Calculated properties

## amorphous In-Ga-Zn-O (In:Ga:Zn = 10:1:1), O atom (bonded to 3 In and 1 Ga; 3.76 Å from the defect) at an O vacancy holding two H (charge 0; as two H on metals; the missing O was bonded to 2 Ga and 1 Zn; nearest metals Ga at 1.6 Å, Ga at 2.1 Å, Zn at 2.1 Å, Ga at 3.2 Å and In at 3.5 Å)
r²SCAN results
remark: such values missed their lab check; a learned potential made the glass; includes a lasting rearrangement of the glass; the sign means little, as η is near 1
quadrupole coupling C_Q of ¹⁷O: -2.43 MHz
field-gradient asymmetry η: 0.96

## reaction of HF and H3O⁺ in water with Si(SiH3)F2-H that breaks its Si-H bond (a cluster representing silicon), associative route in 1 M pre-associated etchant with 3 extra explicit solvent waters
LC-ωPBE-D3(BJ)/SMD//B3LYP-D4 results
remark: this method missed its lab check; the change with temperature is unreliable
log10 of the Eyring rate per bond in s⁻¹ (80 °C, 1 mol/L of preassociated etchant): 0.6

## isolated W adatom on Al(111) with 25% Ge in the top layer
r²SCAN+rVV10 results
remark: not checked against measurements; the adatom is metastable, as it's lower once it enters or rearranges the surface; it may sink or react before it hops; functionals disagree on its spin; the added element's arrangement is assumed
hopping diffusion barrier in the easiest direction: 0.372 eV
barrier for exchange with a surface atom: 0.029 eV

## amorphous SiO2 after drying, with 1.4 free OH/nm² and exposed, strained Si centers, Si atom (bonded to 3 O and C) of intact adsorbed (3-aminopropyl)triethoxysilane, 0.69 nm⁻² coverage
r²SCAN ΔSCF on r²SCAN+rVV10 geometries results
remark: its lab check passed, but had no case like this; one small patch, and a learned potential made the glass; the surface is metastable, as it has a lower form
core-level Si 2p3/2 binding energy (from the vacuum level of the adsorbate-free surface, calibrated to one measured line): 107.78 eV
core-level Si 2p3/2 binding-energy shift (relative to the substrate's own line): -1.03 eV
initial-state part of the Si 2p3/2 shift (relative to the substrate's own line): -0.86 eV
final-state (screening) part of the Si 2p3/2 shift (relative to the substrate's own line): -0.17 eV

## (100) surface of Si0.5Ge0.5 in the 2×1 reconstruction with one F at each end of every dimer, etch step (*Si)GeF3 + *Ge-F → *Si + *Ge + GeF4(g) (GeF4 leaving, with a neighbour's F; once the site has reacted with 2 F2), at the Ge that starts bonded to F at 1.70, F at 1.76, F at 1.76, F at 2.27 and Si at 2.37 Å, whose 2.37 Å bond breaks, 1.22 nm² cell
r²SCAN+rVV10 results
remark: one random arrangement of the alloy; the saddle covers only a later part of the step
change in the cell's outward dipole (at the transition state, from the surface before the step): 0.06 e Å
Hirshfeld charge of the reacting Si atom (at the transition state): -0.06 e
Hirshfeld charge of the reacting F atom (at the transition state): -0.19 e

## reaction Al(CH3CH(CH2)CH3)3* + Ni(tmeda)Cl2* → Al(CH3CH(CH2)CH3)3Cl* + Ni(tmeda)Cl* on Al-terminated NiAl(100), tmeda: tetramethylethylenediamine
r²SCAN+rVV10//rev-vdW-DF2 results
remark: this method puts whole depositions too far uphill
reaction energy (each species adsorbed separately): 0.02 eV

## ferroelectric Pca2_1 Hf0.5Zr0.5O2(001) film sandwiched between Mo(110) electrodes under short-circuit conditions, 8 cation planes thick, ordered alloy, bcc Mo strained to fit the film, abrupt single-domain model, polarization counted from cubic fluorite, with Mg in place of all the outermost cations and 1 O removed for each outermost cation at its top interface, polarized toward the top interface, planes counted from the interface that the polarization points away from
r²SCAN+rVV10 results
remark: not checked against measurements; the film became distorted at an interface
mean cation Bader charge in cation plane 7: 2.65 e
mean cation Bader charge in cation plane 8: 1.69 e

## Ir(CH2CHCH2)(CO)3* → Ir(CH2CHCH)(CO)3* + H* on Ir(100)
RPBE//rev-vdW-DF2 results
remark: it probably has a faster way to split
activation barrier from the adsorbed reactant: 0.63 eV
energy of the transition state relative to the gas-phase reactant: -2.36 eV

## interstitial H inside the layer in free-standing monolayer GaSe
HSE results
most stable charge with Fermi level in mid gap: 1 e
highest stable charge: 1 e
lowest stable charge: -1 e

## Si, substitutional Au atom paired with a Na interstitial, charge -1, spin 1/2, about C1 symmetry, nucleus: Si with 4 Si at 2.33 to 2.36 Å, 5.94 Å from the atom with the most spin
r²SCAN on HSE06 geometries results
net spin on the atom (in its Voronoi cell): 0.029 electrons

## Mo (Im-3m), randomly placed F atoms on Mo sites, 12.0 per 100 lattice sites
GGA-PBEsol results
remark: the lattice partly rebuilt itself on relaxing
typical distance from F to the nearest F: 2.36 Å
typical distance from F to the nearest Mo: 2.14 Å
typical distance from Mo to the nearest Mo: 2.62 Å

## otherwise clean GaSb(110), reaction C2H5* + H* → C2H6(g) (recombinative desorption) at two bonded surface atoms (Ga-C2H5 and Sb-H), 1.58 nm² cell
rev-vdW-DF2//r²SCAN+rVV10 results
remark: r2SCAN+rVV10 missed its lab check on barriers
activation barrier: 1.18 eV
reverse barrier (from the adsorbed products): 1.83 eV

## AlSb, C substitutional on Al, charge state -1, free-carrier scattering neglected, defect concentration 1 × 10²⁰ cm⁻³
PBEsol (partly with r²SCAN force constants) + T-matrix and Boltzmann transport results
remark: the same calculation in r2SCAN missed its lab check on dopants that give free carriers; the defect's scattering is probably a little low; from a small supercell, whose images affect the defect strongly
lattice thermal conductivity at 200 K: 36.1 W/(m K)
lattice thermal conductivity at 400 K: 19.8 W/(m K)
lattice thermal conductivity at 600 K: 13.3 W/(m K)

## the reaction Al(N(CH3)2)Cl2* → Al(N(CH3)2)Cl* + Cl* on Al-terminated Ni2Al3(10-11)
harmonic transition-state theory on optB88-vdW//rev-vdW-DF2 results
remark: the same calculation in rev-vdW-DF2 missed its lab check on barriers
log10 of the forward rate constant in s⁻¹ (200 °C): 9.4
log10 of the forward rate constant in s⁻¹ (300 °C): 10.1
log10 of the forward rate constant in s⁻¹ (400 °C): 10.5
log10 of the backward rate constant in s⁻¹ (300 °C, per site at unit coverages): 10.4
log10 of the reaction probability per collision from the gas (300 °C): 0.0

## thermal ALD of ZrAl3 on Al-terminated D023-ZrAl3(110) from Zr(N(CH3)2)4, then Al(CH3)3, then H2, doses: 10 Pa for 2 s then 100 Pa for 10 s then 100 Pa for 10 s, with 5 s purges
a mean-field microkinetic model on optB88-vdW//rev-vdW-DF2 (worse than guessing on published processes) results
remark: this model missed its lab check; growth from the precursor alone may be false; the model has no sink for the precursor's carbon, so any that stays limits growth; saturation is unsure, as dense layers rebuild the surface; no growth of ZrAl3, with solid ZrC favoured; that may be false, as this functional puts deposition too far uphill
net Al growth per cycle (200 °C): -0.015 atoms/nm²
net Zr growth per cycle (200 °C): 0.00 atoms/nm²

## SiO2/strained-Si0.75Ge0.25(110) (in-plane lattice constant of Si), Si atom (bonded to 1 B at 2.07 Å, 2 Si at 2.35 to 2.36 Å and 1 Ge at 2.45 Å; bonded to the added B; 0.8 Å into the Si0.75Ge0.25 from the interface) at a Si dangling bond (backed by two O and one Si) with B in place of the Si (charge 0; 1.1 Å into the amorphous SiO2 from the interface) in a stack
r²SCAN ΔSCF on HSE06 geometries results
remark: atoms' shifts narrowly missed their lab check; one small model of the interface; the frozen core made Si's shifts 12% too large in test molecules
core-level Si 2p binding-energy shift (relative to the same atom without the defect): 0.07 eV

## amorphous In-Ga oxide (In:Ga = 3:1), O atom (bonded to 3 In; 3.36 Å from the defect) at an O vacancy (charge 0; the missing O was bonded to 3 In; nearest metals In at 1.6 Å, In at 2.2 Å, In at 2.6 Å, In at 2.8 Å and Ga at 3.0 Å)
r²SCAN results
remark: not checked against measurements; a learned potential made the glass; with the core hole its sign may differ
initial-state O 1s binding-energy shift (relative to its element's mean in the defect-free film): -0.15 eV
initial-state O 1s binding-energy shift (relative to the same atom without the defect): 0.17 eV

## non-crystalline Ti60Si15C25, structure obtained by quenching the liquid
GGA-PBEsol results
remark: some light atoms bonded to each other; a learned potential made the glass
typical distance from Si to the nearest Si: 2.78 Å
typical distance from Si to the nearest C: 3.15 Å
typical distance from Si to the nearest Ti: 2.52 Å
typical distance from C to the nearest C: 2.87 Å
typical distance from C to the nearest Ti: 2.05 Å
typical distance from Ti to the nearest Ti: 2.74 Å

## Cr monomer on Ag(100)
RPBE results
remark: the same calculation in r2SCAN+rVV10 missed its lab check on barriers
hopping diffusion barrier in the easiest direction: 0.439 eV
barrier for exchange with a surface atom: 0.423 eV

## reaction Mo(cyclo[CCHCHCHCH])(Cp)* → Mo(Cp)* + cyclo[CCHCHCHCH]* on Mo/N-terminated β-Mo2N(001)
rev-vdW-DF2 results
remark: the saddle has no imaginary mode on a rigid slab; the barrier may be too low, as DFT didn't follow the whole path; the barrier may be far too high, as the path may not begin at the reactant's lowest pose
Mo-C distance in the transition state (breaking bond): 3.47 Å
net Bader charge on the adsorbate in the transition state: -0.81 e
zero-point correction to the forward barrier: 0.06 eV

## β-Si3N4(0001) surface with 6.0 NH2 and 6.0 NH groups per nm², etch step (*N)2(*NH)SiF + HF(g) → (*N)2SiF2···*NH2 (HF adding across the Si-N back bond (to *NH), with a neighbouring group of the surface as the proton's relay), surface area of 1.50 nm² per cell
HSE06-D3(BJ)//r²SCAN+rVV10 results
remark: not checked against measurements; other bonds change too
reaction energy (from the separated reactants to the product): 0.20 eV

## bare, unpassivated (110) InP, surface In atom (bonded to 3 P, and to Cl of the adsorbate; 0.3 Å below the adsorbate-free surface's top heavy atom) beside reacted SiHCl3 (split into Cl2HSi (on P) and Cl (on In)), 0.68 nm⁻² coverage
r²SCAN+rVV10 results
remark: other products may be lower
shortest bond length In-P: 2.51 Å
longest bond length In-P: 2.67 Å
bond length In-Cl (to the adsorbate): 2.38 Å

## thermal ALD of Ti5Si3 on Si/Ti-terminated Ti5Si3(0001) from TiCpCl3, then Si2H6, doses: 10 Pa for 2 s then 100 Pa for 10 s, with 5 s purges
a mean-field microkinetic model on r²SCAN+rVV10//rev-vdW-DF2 (worse than guessing on published processes) results
remark: this model missed its lab check; the model has no sink for the precursor's carbon, so any that stays limits growth; no growth of Ti5Si3, with solid SiC favoured; that may be false, as this functional puts deposition too far uphill
net Si growth per cycle (300 °C): 0.00 atoms/nm²
net Ti growth per cycle (300 °C): 0.00 atoms/nm²
net Si growth per cycle (400 °C): 0.00 atoms/nm²
net Ti growth per cycle (400 °C): 0.00 atoms/nm²

## Ru2Al3 (I4/mmm), vacancy-mediated migration of Co, Al-substitutional, in a pair with V_Al, rich limits at Δμ_i = 0 or zero vacancy formation energy, whichever is reached first, without other compounds
PBEsol on r²SCAN geometries results
remark: the same calculation in r2SCAN missed its lab check; an upper bound; diffusion in real samples may be far faster
activation energy of diffusion with equilibrium vacancies (Ru-rich): 2.77 eV
activation energy of diffusion with equilibrium vacancies (Al-rich): 3.89 eV

## low-density amorphous InGaZnO4 (5.53 g/cm³), O atom (neighbours In at 2.01 Å (which has 5 O), In at 2.08 Å (5 O), In at 2.59 Å (6 O)), defect-free, melt-quenched sample 4, broadened by 1 eV, energy scale aligned to the experimental peak of ZnO
LAK with a full core hole on r²SCAN geometries results
remark: such values missed their lab check; a learned potential made the glass
onset of the O K-edge absorption (where the cross-section reaches 0.25 Mb): 530.29 eV
centroid of the O K-edge absorption (over 528 to 548 eV): 538.13 eV
peak energy of the O K-edge absorption (1st of 5 peaks): 532.0 eV
peak energy of the O K-edge absorption (2nd of 5 peaks): 534.9 eV
peak energy of the O K-edge absorption (3rd of 5 peaks): 539.1 eV
peak energy of the O K-edge absorption (4th of 5 peaks): 542.1 eV

## glassy LaAlO3, reaction Al-O + H2S → Al-SH + H-O of one molecule with one Al-O bond, for one 1.73 Å Al–O bond chosen for a low-energy transition state, attacked Al bonded to 4 O, leaving O bonded to 2 Al and 1 La at 114° and 138° to that bond
r²SCAN on r²SCAN+rVV10 geometries results
remark: barely checked against measurements; a learned potential made the glass; other bonds change too; probably about 0.2 eV too low, to judge by coupled cluster on molecules; the search is unsure in glasses with a metal; the attacked bond doesn't fully break
activation barrier (from the molecule's lowest state beside the bond): 0.05 eV

## Al2O3-covered, gallium-terminated GaAs(001), added Cl atom (bonded to 1 Ga at 2.22 Å; 0.5 Å into the amorphous Al2O3 from the interface) at a Ga dangling bond (backed by two As and one O) with added Cl (charge 0; 0.2 Å into the GaAs from the interface) in a stack
r²SCAN ΔSCF on HSE06 geometries results
remark: atoms' shifts narrowly missed their lab check; one small model of the interface
core-level Cl 2p3/2 binding energy (from the valence band maximum of GaAs, calibrated to one measured line): 198.32 eV

## sapphire (Al2O3), Hf substitutional on Al paired with a N substitutional on O, charge -1, spin 1/2, about C1 symmetry, nucleus: O with 3 Al at 1.81 to 2.05 Å and 1 Hf at 2.21 Å, 2.21 Å from the atom with the most spin
HSE results
isotropic ¹⁷O hyperfine coupling a: -12.7 MHz
axial ¹⁷O hyperfine coupling b (A∥ = a + 2b): -3.82 MHz
net spin on the atom (in its Voronoi cell): 0.044 electrons
net s spin on the atom (in its PAW sphere): 0.001 electrons
net p spin on the atom (in its PAW sphere): 0.010 electrons

## hydroxylated monoclinic HfO2(001), with 7.6 bridging OH per nm², then modified (added HCl: 7.6 per nm²), recoil ejection of HCl from the surface, HCl launched outward along the normal with 0.3624 eV, all its atoms at one velocity, no covalent anchoring, Cl topmost atom, cell area 1.06 nm², 0 K, one run
r²SCAN molecular dynamics results
largest displacement in the slab (as the HCl comes clear): 0.18 Å

## Zn at the Σ = 9 (114)[1-10] symmetric tilt grain boundary in fcc Rh, Rh-site substitution, solute areal density 3.26 nm⁻²
LAK + Landauer transport results
remark: the same calculation in r2SCAN missed its lab check on pure metals' clean boundaries; may not be converged
specific resistance added to the clean boundary's: 0.18 fΩ m²
specific resistance: 0.579 fΩ m²
mean electron reflection probability: 58.0 %
Landauer conductance per area: 1.003 ×10¹⁵ S/m²

## 5-fold site on the GaF3(01-12) surface, ligand transfer F* + BBr3 → Br* + BFBr2, which hands Br to a top Ga atom (originally bonded to 5 F), surface area of 2.01 nm² per cell
r²SCAN+rVV10 results
remark: this method missed its lab check on barriers; a lower path may exist; a more strongly bound state lies off this path; the saddle may be that of another motion
overall barrier (largest rise from any state to a later one, desorption included): 0.41 eV

## gaseous cyclo[CH2CH2CHCHCHCHCHCH]
PBE0-D3(BJ) results
shortest C-H distance: 1.080 Å
longest C-H distance: 1.09 Å
shortest C-C distance: 1.340 Å
longest C-C distance: 1.58 Å